Simulation summary

AlCrTi$_4$C$_2$ (P$\bar{6}$m2) by DFT-PBEsol -> K$_0$ 146 GPa
NbW$_2$TiO$_8$ (Pmmm), neutral W vacancy (site 1 of 2), 36-atom cell by PBEsol+DMFT -> largest persistent d-electron local moment in the paramagnet 0.140 Bohr magnetons, largest instantaneous d-electron local moment 1.412 Bohr magnetons
HgZn$_2$S$_3$ (Cmc2$_1$) by DFT (r2SCAN) -> electron effective mass m* 0.16 m_0
VOBr$_2$I (C2/m) by rev-vdW-DF2 -> mean atomic volume 24 Å3/atom
Ti2Fe3Sb2 (R3m), Bi substituting for Sb (13-fold site), 1 in 8 by DFT-PBEsol -> energy of substitution 1.5 eV
Ag2B2SSe3 (C2), (100) surface, 13.5 Å film by hybrid DFT (HSE06) -> EA 3.6 eV
Sc3Au4 (I4/mmm) by PET-OMAD-S (machine-learned potential) -> mean atomic volume 19 Å3/atom
Co$_2$Fe$_3$Mn (Cmmm), (010) facet, 17.9 Å film by PET-OMat-S (machine-learned potential) -> surface energy per unit area 2.4 J m⁻²
SnMoW (I4/mmm), neutral W vacancy, 30-atom cell, from the pure elements by DFT-PBEsol -> formation energy E$_f$ 3.7 eV
FrBrCl$_3$ (P1), neutral Cl vacancy (site 1 of 6), 30-atom cell, from the pure elements by DFT-PBEsol -> formation energy E$_f$ 1.2 eV
TiCu2 (Fd-3m), Ta substituting for Ti, 1 in 8 by DFT-PBEsol -> energy of substitution 0.5 eV
GeSSe, As substituting for Se in a sheet, 5.56% As by DFT (r2SCAN) -> out-of-plane distance between the outermost atoms 3.409 Å, mean dopant-site bond length (CN = 2) 2.479 Å, relative change in area per atom 0.221 %
BiCuSr (P$\bar{6}$m2), (11$\bar{2}$0) facet, 18.2 Å film by DFT (LDA) -> density of states N(E) averaged over approximately E$_F$ ± 0.2 eV 0.228 states/eV per atom
Ga$_4$P$_3$As (P222$_1$), Ge at the As position, 1 in 4 by BEEF-vdW -> calculated max. energy gap near E$_F$ 1.175 eV, calculated energy gap between occupied and unoccupied states 0.000 eV [observed: GaP0.75As0.25 (alloy, F-43m): band gap = 2.12 eV (300 K, indirect, single-crystal epitaxial film, optical measurement)]
Pd$_2$LaCaAs$_2$ (P$\bar{3}$m1), (11$\bar{2}$0) facet, 8.6 Å film by vdW-DF3-opt1 -> density of states N(E) averaged over approximately E$_F$ ± 0.2 eV 0.741 states/eV per atom
Ti$_4$CO (I4$_1$md), (110) facet, 7.4 Å film by SevenNet-0 (machine-learned potential) -> surface energy per unit area 1.8 J m⁻²
Na$_2$SO$_3$ (P$\bar{3}$), neutral Na vacancy (site 1 of 3), 36-atom cell, from the pure elements by SevenNet-l3i5 (machine-learned potential) -> formation energy E$_f$ 1.9 eV
Nb4VRu (P4/mmm) by DFT (r2SCAN) -> a-axis lattice constant 3.199 Å, c-axis lattice parameter 9.657 Å, D$_{calc}$ 8.797 g cm⁻³, mean nearest-neighbour (NN) spacing 2.749 Å, smallest interatomic separation 2.739 Å
Mo$_4$Nb$_5$ (I4/mmm) by HSE03 -> calculated bandgap 0.0 eV
In3Ga2AlN6 (R3), Pb substituting for Ga (site 1 of 2), 1 in 4 by SCAN+rVV10 (remark: doubtful: it includes the strain energy of another functional's geometry) -> energy of substitution 2.8 eV
AuK$_2$I$_3$Br$_2$ (P$\bar{1}$) by hybrid DFT (HSE06) -> formation energy -1.0 eV per atom
ZnGeO$_3$ ilmenite by hybrid DFT (HSE06) -> calculated bandgap 4.4 eV
L12 Rh$_3$V, La at the vanadium position, 1 in 8 by PET-OMAD-S (machine-learned potential) -> energy of substitution 1.4 eV
Ta3Nb3Pt2 (R32) by hybrid DFT (HSE06) (remark: doubtful: it includes the strain energy of another functional's geometry) -> formation energy -0.5 eV per atom